4H-SiC(0001) slab with one OH adsorbed on every first-layer Si atom, band of the bend of OH bonded to Si (mixed with the Si-O stretch of OH bonded to Si; motion of the slab's own bonds; 7 modes per cell) at the reacting site after the step O-H* + HfCl4 → O-HfCl3* + HCl, A_cell = 1.0 nm² by r2SCAN+rVV10 (remark: an idealized termination; the product may have lower forms) -> relative contribution of the named vibration to the band 72 %